Simulation summary

Crystal; Space group; Case; Functional; Result
Si₃N₄; -; N recoil, β-Si3N4 structure, on a threefold axis, bonded to 3 Si, 182-atom cell at 0 K, kicked about 3° off [-1010], 50° from pointing at a bonded neighbour, on a line that passes 1.3 Å from the Si atom 1.1 Å ahead; r²SCAN molecular dynamics; farthest excursion of the struck atom (after a recoil of 24.8 eV) 3.13 Å
SiC; No. 186; Si recoil, 4H polytype, on one of the polytype's inequivalent sites, bonded to 4 C, 192-atom cell at 0 K, kicked along [0 1 -1 0.21], 68° from pointing at a bonded neighbour, on a line that passes 1.7 Å from the Si atom 2.6 Å ahead; r²SCAN molecular dynamics; "farthest excursion of the struck atom (after a recoil of 11.9 eV) 1.69 Å; farthest excursion of the struck atom (after a recoil of 14.3 eV) 1.90 Å; farthest excursion of the struck atom (after a recoil of 17.2 eV) 2.15 Å; farthest excursion of the struck atom (after a recoil of 20.6 eV) 2.47 Å; farthest excursion of the struck atom (after a recoil of 22.6 eV) 2.71 Å; farthest excursion of the struck atom (after a recoil of 24.8 eV) 3.88 Å"